Task: estimate the PBEsol result for CCo2P2Sr2 (C2/m, No. 12).
Answer: D(E) averaged from about 0.2 eV below to about 0.2 eV above E_F 0.625 states/eV per atom

Task: estimate the r2SCAN result for LuAu2 (P6/mmm) (+1.2% uniaxial strain along [0001]) (remark: without LO-TO splitting).
Answer: highest phonon wavenumber at q = 0 (without LO–TO splitting) 155 1/cm

Task: estimate the PBEsol result for CaFS (C2/m, No. 12).
Answer: calculated lowest direct band-gap energy E_dir 2.609 eV

Q: What does SevenNet-l3i5 (machine-learned potential) give for InNb2PdV2 (Cmm2, No. 35) (ε_[010] = -0.8%, uniaxial) (remark: doubtful: it relaxed to a cell whose proportions differ from the given one's by over 8%)?
A: The average volume per atom is 16.7 Å^3/atom.